First-principles data

mTASK run on CdSiP2 in I-42d, -1.6% uniaxial strain along [110] finished: calculated E_gap = 2.40 eV [measured: unstrained CdSiP2 (chalcopyrite, I-42d): band gap 2.3 eV]
HSE06 hybrid DFT run on Bi5InTi3 in P6/mmm finished: calculated E_gap = 0.00 eV
HSE06 hybrid DFT run on Mg2Pb3Se5 in R-3m, biaxial ε∥ = +1%, (11-20) plane finished: calculated E_gap = 0.70 eV
revM11 run on Cs2NaO4Sb in I-4, at a pressure of 2 GPa finished: calculated E_gap = 9.94 eV
r2SCAN meta-GGA run on Au2CoPdSn4 in C2/m, biaxial ε∥ = -0.8%, (100) plane finished: calculated E_gap = 0.00 eV
ωB97X run on HI2Lu in P6_3/mmc finished: calculated E_gap = 8.07 eV
r2SCAN meta-GGA run on ZrTiMn2Co2 in Imm2 (remark: doubtful) finished: calculated E_gap = 0.00 eV
HSE06 hybrid DFT run on Al10MgO16 in R3m, -0.8% uniaxial strain parallel to [1-100] finished: calculated E_gap = 6.62 eV
r2SCAN meta-GGA run on NiPtRh6 in Cmmm finished: calculated E_gap = 0.00 eV
v2-sregTM run on titanium monoselenide (TiSe) in P6_3/mmc finished: calculated E_gap = 0.00 eV
HSE06 hybrid DFT run on AuBiTe in C2/c, on the lattice of AuSbTe finished: calculated E_gap = 0.40 eV
DFT-LDA run on NbO4W in I4_1md finished: calculated E_gap = 0.00 eV
DFT (PBEsol) run on Cl6KTc in R-3m finished: calculated E_gap = 0.00 eV
HSE06 hybrid DFT run on NbO5V in P4/nmm, +1% uniaxial strain parallel to [001] finished: calculated E_gap = 3.06 eV
DFT (PBEsol) run on FePd8 in I4/mmm, cell parameters taken from FeCo8 finished: calculated E_gap = 0.00 eV
HSE06 hybrid DFT run on IrNi2Sn in P4/mmm finished: calculated E_gap = 0.00 eV